AlPtSr2 in R3m, +1% strain applied along the [11-20] axis; HSE06; atomic volume: 34 Å3/atom
Mg3NSb in Pm-3m, under 6 GPa; r²SCAN; cell length a: 4.253 angstrom; ρ_calc: 4.505 g cm⁻³; average nearest-neighbor distance: 2.303 angstrom; smallest first-neighbour distance of antimony: 3.007 angstrom; longest Sb–X distance (X = first-shell neighbor): 3.007 angstrom; (V − V_0)/V_0: -5.877 %
BiO2Y2 in I4/mmm, (100) plane strained biaxially by +2.4%, remaining dimensions unchanged; HSE06 (remark: doubtful); E(ε) − E(0): 10.48 meV/atom
BeCs2O2 in I4/mmm; r²SCAN; lowest zone-center optical phonon frequency (negative if imaginary): 49.86 1/cm
MnTeF in P3m1; LDA (remark: not the ground state; doubtful: it includes the strain energy of another functional's geometry); formation energy from the elements: -0.9 eV per atom
GeHf2 in I4/mcm, [001]–[110] shear strain: +3%; HSE06 (remark: without LO-TO splitting); highest Γ-point phonon frequency: 252 1/cm
In2KNaSi2 in P4mm; PET-MAD-S 1.6 (machine-learned potential); atomic volume: 27 Å3/atom
CaCu2In in P4/mmm; HSE06; elastic modulus C13: 39.59 GPa; elastic modulus C33: 66.91 GPa; elastic modulus C44: 22.27 GPa; ν_H: 0.305; polycrystalline longitudinal elastic wave velocity v_l: 3.773 km/s; shear sound speed (polycrystalline): 1.999 km/s